DFT results

With r2SCAN+rVV10, we obtain for a Zn atom (in C2H5Zn; bonded to C, and to 2 O of the surface) of the adsorbed product of the step ZnEt2 → ZnEt* + Et* on clean rutile TiO2(110) surface (adsorption density 0.87 nm⁻²) (remark: the product may have lower forms) a bond length Zn-C of 1.93 Å, a shortest bond length Zn-O (to the surface) of 1.94 Å, a longest bond length Zn-O (to the surface) of 2.16 Å and a height above the adsorbate-free surface's top heavy atom of 1.1 Å.